Calculated properties

formula  functional  d$_{TS}$(Hf-I), breaking bond [Å]  r(I···H) of the newly forming bond in the transition structure [Å]  ν$_{imag}$ of the transition state (magnitude, slab frozen) [cm^-1]  transition-state net Bader charge of the adsorbate [e]  zero-point energy contribution to the forward activation barrier [eV]
HfI$_{4}$(a) + H(a) → HfI$_{3}$(a) + HI(a) step on the Si termination of HfSi(210) (axis lengths b < c < a)  rev-vdW-DF2  3.04  1.79  459  -0.41  -0.07